Calculated properties

Within PBEsol, Ti2IrCu5 in C222 is found to have a volume of 12.8 Å³/atom.
Sn3SiS8 in P-4, no. 81 was studied in PBEsol, where its mean electron effective mass equals 0.35 m_e.
Within HSE06, Al3N2As in I-4m2 (remark: doubtful) is found to have a calculated smallest direct gap of 0.830 eV.
Within PBEsol, CaSr2S3 in P-3m1, no. 164 is found to have a formation energy of -2.19 eV/atom.
Ga2Al3O8 in C2/m (-2% biaxial strain in the (010) plane) was studied in HSE06, where its calculated band gap equals 0.00 eV.
Within HSE06, HgLi2SiS3Te in Cm, no. 8 is found to have a lowest optical phonon at the zone centre (negative if imaginary) of 35.45 cm⁻¹.
Within PBEsol+D3(BJ), K2CN2 in C2/m, no. 12 is found to have a volume of 16.8 Å³/atom.
Within r2SCAN, AgZnPO4 in I-4 is found to have a density of 4.701 g/cm³, a mean distance to the nearest neighbour of 1.721 Å, a lattice constant a of 4.894 Å, a lattice constant c of 7.911 Å and a mean distance from the P site to its 4 nearest neighbours of 1.543 Å.